Calculations on Pb3Au6Nb2Ta in Cmmm with HSE yield a calculated bandgap energy of 0.00 eV.
Calculations on Bi2Au2KCs3 in Pm with AM05 yield a calculated bandgap energy of 0.78 eV.
Calculations on ZnMnHg2S2Se2 in P1 (+3% biaxial strain in the (001) plane) with M06-SX yield a calculated bandgap energy of 1.36 eV.
With vdW-DF-cx, we obtain for GaB3N2P2 in Imm2 a calculated bandgap energy of 1.02 eV.
Calculations on YbRb2Cl4 in I4/mmm with GGA-PBEsol yield a calculated bandgap energy of 0.32 eV.
Calculations on GaNaCs2F6 in Fm-3m with B3LYP yield a calculated bandgap energy of 8.37 eV.
With GW (G₀W₀@r2SCAN), we obtain for Au2Rb5CsBr4 in C2/m (-1.5% biaxial strain in the (001) plane) a calculated bandgap energy of 5.51 eV.
With vdW-DF3-opt2, we obtain for SnGa2CdAs4 in I-42m a calculated bandgap energy of 0.00 eV.